Simulation summary

| formula | case | theory | remark | bond distance R(N–F) [Å] | distance from adsorbate N to the bonded surface O atom [Å] | height above the topmost non-hydrogen atom of the adsorbate-free surface [Å] |
|---|---|---|---|---|---|---|
| clean MgO(100) | N atom (in FN; bonded to F, and to O of the surface) of reacted NF3 (split into FN (on Mg and O) and 2 × F (on Mg)), adsorbed at an areal density of 0.71/nm² | r²SCAN+rVV10 | other products may be lower | 1.57 | 1.22 | 1.8 |